Computed values

hexagonal Mg2Cu (P6222, no. 180) was studied in r2SCAN, where its ρ_calc equals 3.50 g/cc, its E_hull (compound itself excluded from the hull) equals -32 meV atom⁻¹, its cohesive energy E_c equals 2.53 eV/atom and its D(E_F) equals 0.32 per eV per atom. Within r2SCAN, Sr2CaSnSe4 (Cm) is found to have a ρ_calc of 4.58 g/cc and a cohesive energy E_c of 4.24 eV/atom. Sr2MnRuO6 (P4/m) was studied in r2SCAN, where its ρ_calc equals 6.08 g/cc, its E_hull (compound itself excluded from the hull) equals 14 meV atom⁻¹, its cohesive energy E_c equals 5.34 eV/atom and its D(E_F) equals 0.16 per eV per atom. Within r2SCAN, Hf4AsTe3 (P-6m2) is found to have a ρ_calc of 10.79 g/cc, an E_hull (compound itself excluded from the hull) of 67 meV atom⁻¹, a cohesive energy E_c of 5.23 eV/atom and a D(E_F) of 0.46 per eV per atom. tetragonal LiOsWO6 (P42nm, no. 102) was studied in r2SCAN+rVV10, where its ρ_calc equals 8.19 g/cc, its E_hull (compound itself excluded from the hull) equals 34 meV atom⁻¹ and its cohesive energy E_c equals 5.84 eV/atom. tetragonal CoMnS2 (I-42d, no. 122) was studied in r2SCAN+rVV10, where its ρ_calc equals 3.86 g/cc, its E_hull (compound itself excluded from the hull) equals 4 meV atom⁻¹ and its cohesive energy E_c equals 4.44 eV/atom. Ra2BaUO6 (P21/c) was studied in r2SCAN, where its ρ_calc equals 7.97 g/cc, its E_hull (compound itself excluded from the hull) equals -15 meV atom⁻¹ and its cohesive energy E_c equals 5.97 eV/atom. orthorhombic Si2O3F2 (Fdd2, no. 43) was studied in PBE, where its ρ_calc equals 1.99 g/cc, its E_hull (compound itself excluded from the hull) equals -1 meV atom⁻¹ and its cohesive energy E_c equals 5.89 eV/atom. Li2UZrSe4 (R-3m) was studied in r2SCAN, where its ρ_calc equals 6.24 g/cc, its E_hull (compound itself excluded from the hull) equals 50 meV atom⁻¹, its cohesive energy E_c equals 4.58 eV/atom and its D(E_F) equals 0.36 per eV per atom. Within r2SCAN, tetragonal CeRu2B2 (I4/mmm, no. 139) is found to have a ρ_calc of 7.83 g/cc, an E_hull (compound itself excluded from the hull) of 83 meV atom⁻¹, a cohesive energy E_c of 6.30 eV/atom and a D(E_F) of 0.52 per eV per atom. Within r2SCAN, trigonal YMg2Rh3 (P-3m1, no. 164) is found to have a ρ_calc of 7.49 g/cc, an E_hull (compound itself excluded from the hull) of -10 meV atom⁻¹, a cohesive energy E_c of 4.61 eV/atom and a D(E_F) of 0.44 per eV per atom. monoclinic TbTm2NbO7 (Cm, no. 8) was studied in PBE, where its ρ_calc equals 7.98 g/cc. In experiments on Bi2Ge2Te5 (P-3m1), the density is 7.17 g/cm³ (trigonal, 293 K, from X-ray cell). Within r2SCAN+D4, trigonal Bi2Ge2Te5 (P-3m1, no. 164) is found to have a ρ_calc of 6.81 g/cc and an E_hull (compound itself excluded from the hull) of 46 meV atom⁻¹. Within r2SCAN, monoclinic Ca2Rh2PdSi (C2/m, no. 12) is found to have a ρ_calc of 6.68 g/cc, an E_hull (compound itself excluded from the hull) of 30 meV atom⁻¹, a cohesive energy E_c of 4.74 eV/atom and a D(E_F) of 0.48 per eV per atom. Within r2SCAN+U+rVV10, monoclinic manganese(III) hydroxide (Cc, no. 9) is found to have a ρ_calc of 3.40 g/cc and an E_hull (compound itself excluded from the hull) of 22 meV atom⁻¹. Within r2SCAN+U, orthorhombic CoSbO4 (P21212, no. 18) is found to have a ρ_calc of 6.33 g/cc. rhombohedral MgV2Cl6 (R3, no. 146) was studied in r2SCAN+U, where its ρ_calc equals 2.86 g/cc. Within PBEsol, Li4CuCl5 (C2/m) is found to have a ρ_calc of 2.76 g/cc. orthorhombic lithium orthovanadate (Pmn21, no. 31) was studied in r2SCAN, where its ρ_calc equals 2.68 g/cc, its E_hull (compound itself excluded from the hull) equals -155 meV atom⁻¹ and its cohesive energy E_c equals 5.14 eV/atom. Within r2SCAN+U, monoclinic Na2FeTeO6 (C2, no. 5) is found to have a ρ_calc of 4.46 g/cc. rhombohedral rubidium hexafluorophosphate (R-3, no. 148) was studied in r2SCAN, where its ρ_calc equals 3.37 g/cc, its E_hull (compound itself excluded from the hull) equals -217 meV atom⁻¹ and its cohesive energy E_c equals 4.21 eV/atom. Ag2Mn3O8 (C2/m) was studied in PBE, where its ρ_calc equals 5.58 g/cc, its E_hull (compound itself excluded from the hull) equals 52 meV atom⁻¹, its cohesive energy E_c equals 4.39 eV/atom and its D(E_F) equals 0.27 per eV per atom. Within r2SCAN+U, CoMn2F6 (P2/m) is found to have a ρ_calc of 4.15 g/cc and an E_hull (compound itself excluded from the hull) of 32 meV atom⁻¹. Within r2SCAN+U, Ac2TiMoO6 (P21/c) is found to have a ρ_calc of 8.46 g/cc and an E_hull (compound itself excluded from the hull) of 61 meV atom⁻¹. Within r2SCAN+rVV10, CsRbO (P21/m) is found to have a ρ_calc of 4.68 g/cc and an E_hull (compound itself excluded from the hull) of 20 meV atom⁻¹. Within r2SCAN, tetragonal CaY2Ni2Si4 (I41/amd, no. 141) is found to have a ρ_calc of 4.45 g/cc, an E_hull (compound itself excluded from the hull) of 100 meV atom⁻¹, a cohesive energy E_c of 4.99 eV/atom and a D(E_F) of 0.50 per eV per atom. trigonal Lu2TeI2 (P-3m1, no. 164) was studied in r2SCAN+rVV10, where its ρ_calc equals 7.57 g/cc, its cohesive energy E_c equals 4.20 eV/atom and its D(E_F) equals 0.395 per eV per atom. Within r2SCAN, tetragonal MgNi2F6 (P42/mnm, no. 136) is found to have a ρ_calc of 4.29 g/cc, an E_hull (compound itself excluded from the hull) of 4 meV atom⁻¹ and a cohesive energy E_c of 4.59 eV/atom. Within r2SCAN, WC-type zirconium monotelluride is found to have a ρ_calc of 7.49 g/cc, an E_hull (compound itself excluded from the hull) of -25 meV atom⁻¹, a cohesive energy E_c of 5.02 eV/atom and a D(E_F) of 0.12 per eV per atom. Measurements on CoO(OH) (heterogenite, R-3m) find a density of 4.931 g/cm³ (calculated from X-ray cell). orthorhombic cobalt oxyhydroxide (Pnma, no. 62) (spin polarization neglected) was studied in r2SCAN+U, where its ρ_calc equals 5.39 g/cc. WMoO4 (P-1) was studied in r2SCAN, where its ρ_calc equals 8.71 g/cc, its cohesive energy E_c equals 6.24 eV/atom and its D(E_F) equals 0.24 per eV per atom. tetragonal CsPd3O4 (P4/mmm, no. 123) was studied in r2SCAN, where its ρ_calc equals 5.41 g/cc and its cohesive energy E_c equals 3.62 eV/atom.